Simulation summary

| crystal | symmetry | system | functional | mean phonon thermal conductivity κph for 20 nm grains at room temperature from the Boltzmann transport equation with r2SCAN force constants and an altered mass for one atomic species [W/mK] |
|---|---|---|---|---|
| spinel zinc gallate | Fd-3m | temperature: 300, grain: 20, mass of: Ga, mass: 27.0 | Boltzmann equation in r2SCAN, with Ga's mass set to 27 | 7.47 |